Calculated properties

Task: estimate the rev-vdW-DF2//r²SCAN+rVV10 result for the reaction OH* + aniline → NHPh* + H2O (surface group's replacement) on α-cristobalite SiO₂(101) with 4.9 single Si-OH groups per nm² (1.63 nm² surface cell) (remark: not checked against measurements).
Answer: activation barrier (from the adsorbed state) 1.75 eV, transition-state energy (relative to the separated reactants) 1.00 eV, reverse barrier (from the adsorbed products) 1.01 eV and overall barrier (largest rise from any state to a later one, desorption included) 1.75 eV

Q: What does HSE06-D3(BJ)//r²SCAN+rVV10 give for the reaction C2H2(g) → C2H2* (addition to dangling bonds; one C atom bonds to each site) at neighbouring atoms of two dimers in one row (bare Si and bare Si) on clean Si(001) 2×1 (2.36 nm² surface cell) (remark: r2SCAN+rVV10 missed its lab check on barriers; a barrierless path may exist; a higher saddle may lie on the way; a state with two lone dangling bonds may have a lower, spin-polarized form; other bonds change too; the saddle may be that of another motion)?
A: The activation barrier (from the start of the path) is 0.80 eV, the transition-state energy (relative to the separated reactants) is -0.49 eV and the reverse barrier is 2.43 eV.

Q: What does PBE0-D3(BJ) on r²SCAN+rVV10 geometries give for the reaction Hf-O + NH3 → Hf-NH2 + H-O of one molecule with one Hf-O bond in HfO₂ in non-crystalline form (one site selected for a low-lying transition state and product, d(Hf–O) = 1.92 Å, ∠Hf–O–Hf = 113°, attacked Hf with 7 O neighbors, leaving O with 2 Hf) (remark: barely checked against measurements; a learned potential made the glass; other bonds change too; probably about 0.2 eV too low, to judge by coupled cluster on molecules; the search is unsure in glasses with a metal; includes the molecule's move from another atom, where it may react more easily; the attacked bond doesn't fully break)?
A: The activation barrier (from the molecule's lowest state beside the bond) is 0.71 eV.

Task: estimate the r²SCAN+rVV10 result for the ligand transfer F* + Al(CH3)3 → CH3* + AlF(CH3)2, which hands CH3 to a top Si atom (originally bonded to 3 N and 1 F) on β-Si₃N₄(0001) facet functionalized with F at 6.0/nm² and NH at 6.0/nm² (1.50 nm² surface cell) (remark: this method missed its lab check on barriers; a higher saddle may lie on the way).
Answer: activation barrier (from the adsorbed state) 1.46 eV, transition-state energy (relative to the separated reactants) 0.74 eV, reverse barrier (from the adsorbed products) 1.69 eV and overall barrier (largest rise from any state to a later one, desorption included) 1.46 eV